Calculated properties

When oxygen at a Σ5 (001) twist grain boundary in face-centered cubic rhodium (1.38 solute atoms per nm²) is calculated with DFT (PBEsol) (remark: the same calculation in r2SCAN missed its lab check), the most negative segregation energy among the sites, from the most stable site in bulk Rh (negative = attractive) is -1.49 eV.